PBE+D3(BJ) run on hafnium ditelluride in P-3m1, No. 164, 2D form, thickness 1 layer finished: calculated band-gap energy = 0.00 eV
LDA run on Ru3IrO8 in Pmmm (remark: doubtful: it includes the strain energy of another functional's geometry) finished: E_f = -1.35 eV per atom
r2SCAN run on BiGaRu2 (001) surface in P2_1, No. 4, 5.1-Å-thick slab finished: ionization potential (IP) = 4.13 eV
PBEsol run on hexagonal close-packed zinc (0001) surface, 7.0-Å-thick slab (remark: doubtful: the k-mesh, or the interpolation on it, may be too coarse) finished: electronic DOS in a window of about ±0.2 eV centered on the Fermi energy = 0.256 states/eV per atom
PET-MAD-S 1.6 (machine-learned potential) run on 1T-titanium(IV) sulfide in P-3m1, No. 164, P substitutional on S (P_S), 1-in-18 doping, with +1.5% equibiaxial strain parallel to (0001) (remark: doubtful: it includes the strain energy of another functional's geometry) finished: substitutional energy = 2.34 eV
HSE06 run on GeCrTe3 in R-3, sheet, 2 layers finished: magnetic moment per atom = 0.60 μ_B/atom
PBE+D3(BJ) run on layered hexagonal AlN in P63/mmc, (10-10) surface, 14.3 Å film (remark: doubtful: it includes the strain energy of another functional's geometry) finished: surface formation energy = 2.32 J m⁻²
PBEsol run on GeSiN2O in P2_1, No. 4 finished: lattice parameter a = 5.390 Å, unit-cell edge length b = 5.000 Å, c lattice constant = 5.403 Å, mass per unit volume = 3.696 g/cc, mean nearest-neighbour (NN) spacing = 1.707 Å, lattice angle β of the conventional cell = 116.8 deg